Co5Ir (space group #12) was studied in DFT (PBEsol), where its shortest bond length from Ir to its first coordination sphere equals 2.519 Å and its maximum first-shell bond length around iridium equals 2.543 Å.